Calculated properties

Calculations on brittle cleavage along a (111) sheet of Mo solutes occupying Cu lattice sites in Cu in #225 (1 Mo per 4 primitive in-plane unit cells (planar density 4.52 × 10¹⁴ cm⁻²), electrically neutral cell, fracture plane between layers initially 2.06 Å apart) with r2SCAN yield a rigid separation energy (at a rigid opening of 2.2 Å) of 2.939 J/m² and a rigid separation energy (rigidly separated, far apart) of 3.209 J/m².